First-principles data

Mg₄SSeTe₂ [Pm], Br_{Se}, substituted fraction x = 1/4
functional: PBE+D3(BJ)
remark: doubtful: it includes the strain energy of another functional's geometry
substitution energy E_sub: 1.31 eV

In₂GaAlSb₄ [P3m1], Mg_{In} (site 1 of 2), (0001) biaxial strain ε∥ = -2.4% (ordered-cell indexing), 1 of 8 sublattice sites
functional: DFT (r2SCAN)
substitution energy E_sub: -0.25 eV

In₂Al₃Sb₂As₃ [Cm], Si_{Sb} (next to 1 Al and 3 In), substituted fraction x = 1/6
functional: SevenNet-0+D3(BJ) (machine-learned potential)
substitution energy E_sub: 0.62 eV

Rb₃As [P6₃/mmc], Ge_{As}, substituted fraction x = 1/6
functional: DFT (PBEsol)
remark: doubtful: it includes the strain energy of another functional's geometry
substitution energy E_sub: 1.81 eV

BSb [F-43m], Ga_{B}, substituted fraction x = 1/27
functional: PET-OMat-S+D3(BJ) (machine-learned potential)
substitution energy E_sub: 0.44 eV

Ta₃Nb [Fm-3m], Li_{Ta} (next to 4 Nb and 4 Ta), substituted fraction x = 1/24
functional: DFT (r2SCAN)
substitution energy E_sub: 1.52 eV

VSiC₂ [P3m1], In_{Si} (site 2 of 2), substituted fraction x = 1/8
functional: DFT (LDA)
remark: doubtful: it includes the strain energy of another functional's geometry
substitution energy E_sub: 3.11 eV

Al₂GaBNP₃ [Amm2], Si_{N}, substituted fraction x = 1/4
functional: DFT (PBEsol)
remark: doubtful
substitution energy E_sub: 3.06 eV

GaAlO₃ [R3c], Si_{Al}, substituted fraction x = 1/8
functional: DFT (PBE)
remark: doubtful: it includes the strain energy of another functional's geometry
substitution energy E_sub: 3.32 eV

MgZnGe₂O₆ [R3], Li_{Mg}, substituted fraction x = 1/4
functional: SevenNet-l3i5 (machine-learned potential)
substitution energy E_sub: 2.72 eV

CdInAlO₄ [Imma], N_{O} (next to 1 Al, 1 Cd and 2 In), substituted fraction x = 1/16
functional: RPBE
remark: doubtful: it includes the strain energy of another functional's geometry
substitution energy E_sub: 4.68 eV

InGaAsSb [R3m], P_{As}, (0001) biaxial strain ε∥ = +1.5% (ordered-cell indexing), 1 of 7 sublattice sites
functional: DFT (PBEsol)
remark: doubtful: it includes the strain energy of another functional's geometry
substitution energy E_sub: 0.06 eV

rutile SnO₂, P_{O}, substituted fraction x = 1/16
functional: DFT (LDA)
remark: doubtful: it includes the strain energy of another functional's geometry
substitution energy E_sub: 6.54 eV

ScZnInO4 [R3m], B substituting for Zn, 1 in 4
functional: SevenNet-l3i5 (machine-learned potential)
substitution energy E_sub: -0.57 eV

MoNbSe4 [P-6m2], Cr substituting for Mo, 1 in 4
functional: rev-vdW-DF2
remark: doubtful
substitution energy E_sub: 0.84 eV

ZrSnSe₄ [P2/m], In_{Sn}, substituted fraction x = 1/4
functional: vdW-DF-C09
remark: doubtful: it includes the strain energy of another functional's geometry
substitution energy E_sub: 0.15 eV